Computed values

When a two-dimensional (2D) nanosheet of tantalum disulfide (TaS2) is calculated with PET-OMAD-S (machine-learned potential) (remark: without LO-TO splitting), the highest zone-center phonon frequency is 375 cm-1.
When RuWO5 (space group Amm2) (-0.75% biaxial strain in the (100) plane) is calculated with DFT-PBEsol, the longest distance from O to its first shell of neighbours is 2.090 Å and the strain normal to the (100) plane is 0.086 %.
We ran DFT-PBE on Sr2TiSnO6 (space group Fm-3m) (-0.8% uniaxial strain along [110]) and found that its volume is 13.0 Å³/atom.
When wurtzite CdSe (space group P63mc) is calculated with PBE+D3(BJ), the lowest optical phonon at the zone centre (negative if imaginary) is 26.22 cm⁻¹.